Computed values

crystal & space group & system & theory & remark & result \\
\hline
HfPdNiAl & P-3m1 & neutral Al interstitial, 32-atom cell & r²SCAN & - & near-Fermi-level density of states (DOS, window half-width ≈ 0.4 eV) 0.467 states/eV per atom \\
CoAsO4 & Pnc2 & Ir_Co, sublattice concentration 1/4 & HSE06 & - & calculated widest DOS gap near the Fermi level EF 1.708 eV; calculated energy of the lowest unoccupied state relative to the highest occupied state 1.708 eV \\
Zr3IrRh2Zn3 & P-62m & (10-10) surface, 12.6 Å film & HSE06 & - & calculated energy band gap 0.00 eV \\
RuPt4Pd3 & I4/mmm & (100) surface, 5.8 Å film & HSE06 & doubtful: it includes the strain energy of another functional's geometry & specific surface energy 2.03 J/m2 \\
VMnCuO4 & Cmcm & Hf_V, sublattice concentration 1/4 & PBEsol & not the ground state & total spin magnetic moment of the cell 19 μ_B; highest spin magnetic moment among all atomic sites 3.621 μ_B \\
CdHgSeTe & P2 & Tl substituting for Cd (next to 1 Se and 3 Te), 1 in 6 & HSE06 & - & calculated widest DOS gap near the Fermi level EF 0.203 eV; calculated energy of the lowest unoccupied state relative to the highest occupied state 0.000 eV \\
hexagonal C40 titanium disilicide & - & - & LAK & - & near-Fermi-level density of states (DOS, window half-width ≈ 0.4 eV) 0.375 states/eV per atom \\
Zr2VNi3 & R-3m & neutral Ni-on-V antisite, 24-atom cell & r²SCAN & - & near-Fermi-level density of states (DOS, window half-width ≈ 0.4 eV) 1.087 states/eV per atom \\
AlSb (aluminium antimonide) & - & Ta_Al, sublattice concentration 1/27 & TASK & - & total spin magnetic moment of the cell 1.982 μ_B; highest spin magnetic moment among all atomic sites 1.473 μ_B \\
Fe2Sm2O3Se2 & I4/mmm & (100) face, film 3.9 angstroms in thickness & PBEsol & - & calculated energy band gap 0.00 eV \\
CsHSe & R3m & - & LDA & - & calculated widest DOS gap near the Fermi level EF 2.296 eV; calculated energy of the lowest unoccupied state relative to the highest occupied state 2.296 eV \\
Hf3ZrTiSe10 & Cm & sheet, 1 layer & r²SCAN & - & ionization potential 5.74 eV \\